{"compound": "O7 Sc2 V2", "space_group": "#12", "system": "FM spin arrangement", "method": "HSEsol", "magnetization M [Bohr magnetons per atom]": 0.18}
{"compound": "Fe6 In2 Pb3 Sn1", "space_group": "#44", "method": "PBEsol", "remark": "not the ground state", "magnetization M [Bohr magnetons per atom]": 0.95}
{"compound": "Cr2 Hg1 O4", "space_group": "#141", "method": "HLE17", "magnetization M [Bohr magnetons per atom]": 0.00}
{"compound": "V3Fe4", "space_group": "I4/mmm", "method": "GAM", "remark": "doubtful", "magnetization M [Bohr magnetons per atom]": 0.92}